BaSrSn2F12 (R-3m) | hybrid DFT (HSE06) | computed VBM–CBM gap 7.4 eV